First-principles data

We ran MACE-MPA-0 (machine-learned potential) on HgKTe in C2/m and found that its VRH shear modulus G is 6.48 GPa, its E_VRH is 17.18 GPa, its Poisson's ratio (Hill) is 0.325, its polycrystalline P-wave velocity is 2.131 km/s, its S-wave velocity of the polycrystalline material is 1.085 km/s and its Θ_D (elastic) is 108.7 K. When GeIn4P2Te in I-42m is calculated with PET-OMAD-S+D3(BJ) (machine-learned potential), the VRH shear modulus G is 21.92 GPa, the E_VRH is 58.03 GPa, the elastic modulus C11 is 72.65 GPa, the elastic modulus C12 is 47.58 GPa, the elastic modulus C13 is 44.40 GPa and the elastic modulus C33 is 75.19 GPa. We ran PET-MAD-S 1.6 (machine-learned potential) on BaLuTe2Cl in P4/mmm and found that its VRH shear modulus G is 21.75 GPa, its E_VRH is 55.85 GPa, its elastic modulus C11 is 87.80 GPa, its elastic modulus C12 is 20.24 GPa, its elastic modulus C13 is 16.60 GPa and its elastic modulus C33 is 106.2 GPa. When AlTa6W5 in Immm is calculated with MACE-MPA-0 (machine-learned potential), the VRH shear modulus G is 91.62 GPa, the E_VRH is 247.6 GPa, the Poisson's ratio (Hill) is 0.351, the polycrystalline P-wave velocity is 4.899 km/s, the S-wave velocity of the polycrystalline material is 2.347 km/s and the Θ_D (elastic) is 306.2 K. When Bi3La6PS2 in C2/m is calculated with PET-MAD-S 1.6 (machine-learned potential), the VRH shear modulus G is 33.80 GPa, the E_VRH is 83.80 GPa, the Poisson's ratio (Hill) is 0.240, the polycrystalline P-wave velocity is 3.778 km/s, the S-wave velocity of the polycrystalline material is 2.211 km/s and the Θ_D (elastic) is 232.0 K. When Al6CrTa in P4/mmm is calculated with r2SCAN meta-GGA (remark: doubtful), the VRH shear modulus G is 104.7 GPa, the E_VRH is 244.1 GPa, the elastic modulus C11 is 233.3 GPa, the elastic modulus C12 is 84.65 GPa, the elastic modulus C13 is 50.31 GPa and the elastic modulus C33 is 259.8 GPa. We ran PET-OMat-S (machine-learned potential) on NaNi2In2 in C2/m and found that its VRH shear modulus G is 18.07 GPa, its E_VRH is 48.47 GPa, its Poisson's ratio (Hill) is 0.341, its polycrystalline P-wave velocity is 3.524 km/s, its S-wave velocity of the polycrystalline material is 1.729 km/s and its Θ_D (elastic) is 211.8 K. When 1T-HfS2 in P-3m1 is calculated with BEEF-vdW, the VRH shear modulus G is 18.73 GPa, the E_VRH is 46.20 GPa, the elastic modulus C11 is 131.2 GPa, the elastic modulus C12 is 24.35 GPa and the elastic modulus C13 is 5.11 GPa. We ran PET-MAD-S 1.6 (machine-learned potential) on Ir3Pd5 in Cmmm and found that its VRH shear modulus G is 93.85 GPa, its E_VRH is 247.7 GPa, its energy difference ΔE with respect to the P4/mmm phase is 12.35 meV per atom, its Poisson's ratio (Hill) is 0.320, its polycrystalline P-wave velocity is 4.731 km/s and its S-wave velocity of the polycrystalline material is 2.437 km/s. When Au2Pt3Ti in Cmmm is calculated with PET-OMat-S (machine-learned potential), the VRH shear modulus G is 68.31 GPa, the E_VRH is 183.4 GPa, the Poisson's ratio (Hill) is 0.343, the polycrystalline P-wave velocity is 4.025 km/s, the S-wave velocity of the polycrystalline material is 1.970 km/s and the Θ_D (elastic) is 260.6 K. When Fe4GaGeNi2 in P-4m2 is calculated with MACE-MPA-0 (machine-learned potential), the VRH shear modulus G is 44.21 GPa, the E_VRH is 122.2 GPa, the elastic modulus C11 is 279.3 GPa, the elastic modulus C12 is 74.46 GPa, the elastic modulus C13 is 168.3 GPa and the elastic modulus C33 is 174.1 GPa. When CdU in P4/mmm is calculated with PET-OMat-S (machine-learned potential), the VRH shear modulus G is 49.05 GPa, the E_VRH is 118.9 GPa, the elastic modulus C11 is 155.1 GPa, the elastic modulus C12 is -15.48 GPa, the elastic modulus C13 is 56.05 GPa and the elastic modulus C33 is 125.5 GPa.